Computed values

tau7-Fe₂Al₃Si₃, (001) surface plane, terminated by 2 Al, with Fe₂Si beneath | r2SCAN | E_vac − EF: 4.35 eV
ordered CaPt₂Ga₁.₅Al₀.₅ in P4̄m2, No. 115, (100) surface plane, CaPt₂GaAl-terminated, with CaPt₂Ga₂ beneath | r2SCAN | E_vac − EF: 3.93 eV
ZrCr₂ in Cmcm, No. 63, (010) surface plane, Cr-terminated, with 2 Zr beneath | r2SCAN | Cr magnetic moment (topmost sites, within atomic spheres): 3.46 Bohr magnetons
2H delafossite AgAlO₂, oxygen vacancy | DD-RSH-CAM (remark: further charges may be stable) | (+1/+2) level relative to the valence band maximum: 1.63 eV | (+1/+2) level's depth below the conduction band minimum: 1.90 eV | (0/+1) level relative to the valence band maximum: 2.25 eV | (0/+1) level's depth below the conduction band minimum: 1.28 eV
ordered Mg₀.₅Zn₀.₅Se in I4̄2d, No. 122, (110) surface plane, MgZnSe₂-terminated, with MgZnSe₂ beneath, from the bulk band edges | HSE06 | ionization potential (IP): 6.59 eV
LiTlHPO₃ in C2, No. 5, carbon-on-oxygen substitution, Wyckoff 4c, x = 0.14, y = 0.19, z = 0.27 | HSE06 | (+3/+4) level relative to the valence band maximum: 0.08 eV | (+3/+4) level's depth below the conduction band minimum: 5.06 eV | (+2/+3) level relative to the valence band maximum: 0.83 eV | (+2/+3) level's depth below the conduction band minimum: 4.31 eV | (+1/+2) level relative to the valence band maximum: 1.54 eV | (+1/+2) level's depth below the conduction band minimum: 3.60 eV
Bi₂TeS₂ in R3m, No. 160, nitrogen-on-tellurium substitution, in the growth regime where the defect forms most readily | r2SCAN+rVV10 with HSE06 band edges (remark: further charges may be stable) | defect formation energy of the +2 charge state for EF at the valence band edge: 3.46 eV | defect formation energy of the +1 charge state for EF at the valence band edge: 3.39 eV | defect formation energy of the -1 charge state for EF at the valence band edge: 3.50 eV
Sb₂Se₂S in R3̄m, No. 166, V_Sb migration, ion charge: 3, path: the easiest that leads in all three directions | r2SCAN+rVV10 on a learned potential's paths | energy barrier for 3D migration: 1.36 eV
MoAl₅ in R3̄c, No. 167, (011̄2) surface plane, Al-terminated, with Al and Mo beneath | r2SCAN | E_vac − EF: 4.06 eV
K₂TeO₃ in P3̄, No. 147, neodymium-on-tellurium substitution | HSE06 (remark: 4f levels left out) | (0/+1) level relative to the valence band maximum: 2.21 eV | (0/+1) level's depth below the conduction band minimum: 2.55 eV | (−1/0) level relative to the valence band maximum: 2.64 eV | (−1/0) level's depth below the conduction band minimum: 2.12 eV
Y₂OCl₃ in C2/m, No. 12 | r2SCAN+rVV10 | minimum Y–O interatomic distance: 2.20 angstrom | minimum Y–Cl interatomic distance: 2.70 angstrom
CaTi₂O₅ in Pbam, No. 55, (010) surface plane, terminated by a half-occupied layer of Ti₂O₂, with O beneath, from the bulk band edges | HSE06 | electron affinity: 4.38 eV
HoCo₂Si₂ in I4/mmm, No. 139, diffusion of interstitial cobalt, path: the easiest | r2SCAN on a learned potential's paths | diffusion energy barrier: 1.66 eV
Yb2Zn3Ge3 in C2/m, (010) surface, ending in Yb2Zn3Ge3 over Yb2Zn3Ge3 | r2SCAN | surface energy σ: 1.10 J/m²
Ba₆BiSe₄ in Cmcm, No. 63, (100) surface plane, Ba₆BiSe₄-terminated, with Ba₆BiSe₄ beneath | r2SCAN+rVV10 | outward relaxation of surface Bi atoms relative to the slab center: -0.01 angstrom | outward relaxation of surface Se atoms relative to the slab center: -0.15 angstrom
hexagonal diamond Si in P63/mmc, interstitial Si, in the growth that favours it most | r2SCAN with HSE06 band edges (remark: further charges may be stable) | defect formation energy of the +2 charge state for EF at the valence band edge: 3.10 eV | defect formation energy of the +1 charge state for EF at the valence band edge: 3.44 eV | defect formation energy of the 0 charge state for EF at the valence band edge: 3.76 eV | defect formation energy of the -1 charge state for EF at the valence band edge: 4.87 eV | defect formation energy of the -2 charge state for EF at the valence band edge: 6.37 eV